Q: What does PBE0@PBE give for a sheet of BiSbSeTe2 (+3% uniaxial strain in its plane, at right angles to a shortest lattice vector)?
A: The ionization energy is 5.79 eV.

Q: What does PBE+U give for a free-standing 2D crystal of aluminum oxychloride (lattice parameters set to VOCl values)?
A: The ionization energy is 8.12 eV.

Q: What does DFT-r2SCAN give for a free-standing 2D crystal of tungsten diselenide (lattice parameters set to WS2 values)?
A: The ionization energy is 5.16 eV.

Task: estimate the PBE0@PBE result for a sheet of Zn2PCl (remark: doubtful).
Answer: ionization energy 5.05 eV

Q: What does DFT-PBEsol give for a free-standing 2D crystal of tin telluride (in-plane uniaxial ε = +1.5%, ⊥ shortest lattice translation) (remark: doubtful: the k-points may have missed a band edge, or a crossing of bands)?
A: The ionization energy is 4.01 eV.

Task: estimate the DFT-r2SCAN result for a free-standing 2D crystal of Sc2CdSe4.
Answer: ionization energy 5.62 eV

Task: estimate the DFT-HSE06 result for a sheet of PbSnO2.
Answer: ionization energy 5.17 eV

Task: estimate the DFT-PBE result for a sheet of WMoO6 (-0.75% biaxial strain in its plane) (remark: doubtful).
Answer: ionization energy 8.13 eV